First-principles data

compound & space group & case & functional & coherence fraction κ$_{C}$/(κ$_{P}$ + κ$_{C}$) at room temperature from r2SCAN BTE calculations with one element's mass modified [%] & four-phonon scattering fraction for heat-carrying modes at room temperature from the Boltzmann transport equation with r2SCAN and an altered atomic mass for one element [%] & Λ$_{50}$ at room temperature (phonon BTE, r2SCAN, mass of one element changed) [nm] & a-axis lattice thermal conductivity κ$_{lat}$ at room temperature with mass substitution on one element (r2SCAN, phonon BTE) [W/m-K] & κ$_{l}$,b (300 K, BTE, r2SCAN, mass substitution on one element) [W/m-K] & c-axis lattice thermal conductivity at room temperature from the Boltzmann transport equation in r2SCAN with the atomic mass of one element altered [W/m-K] \\
\hline
Al4As2O9 & Pbam & temperature: 300, mass of: As, mass: 209.0 & Boltzmann equation in r2SCAN, with As's mass set to 209 & 2.98 & 2.5 & 184.8 & 12.71 & 15.11 & 19.99 \\
ZnBe$_{2}$Te$_{3}$ & Cc & temperature: 300, mass of: Zn, mass: 24.3 & Boltzmann equation in r2SCAN+rVV10, with Zn's mass set to 24.3 & 0.41 & 15.1 & 152.5 & 35.16 & 30.75 & 34.16 \\
Zn$_{5}$Te$_{4}$S & Imm2 & temperature: 300, mass of: S, mass: 127.6 & Boltzmann equation in r2SCAN+rVV10, with S's mass set to 127.6 & 2.40 & 14.9 & 154.9 & 9.93 & 9.40 & 10.16 \\
Ca2In2SeS4 & P-3m1 & temperature: 300, mass of: Ca, mass: 24.3 & Boltzmann equation in r2SCAN+rVV10, with Ca's mass set to 24.3 & 1.80 & 10.4 & 41.4 & 10.24 & 10.24 & 2.14 \\
icosahedral boron arsenide (B$_{6}$As) & - & temperature: 300, mass of: As, mass: 16.0 & Boltzmann equation in r2SCAN, with As's mass set to 16 & 0.17 & 0.80 & 557.8 & 175.61 & 175.61 & 171.25 \\
Mg$_{3}$TeO$_{6}$ & R$\bar{3}$ & temperature: 300, mass of: Te, mass: 27.0 & Boltzmann equation in r2SCAN, with Te's mass set to 27 & 8.00 & 7.1 & 37.0 & 9.23 & 9.23 & 9.23 \\
cubic BaSnO3 & Pm-3m & temperature: 300, grain: 20, mass of: O, mass: 4.0 & Boltzmann equation in r2SCAN, with O's mass set to 4 & 2.83 & 8.5 & 22.5 & 14.22 & 14.22 & 14.22 \\
Ca$_{2}$LaAgF$_{8}$ & I4/mmm & temperature: 300, mass of: Ag, mass: 300.0 & Boltzmann equation in r2SCAN, with Ag's mass set to 300 & 20.92 & 12.9 & 9.4 & 2.24 & 2.24 & 2.19 \\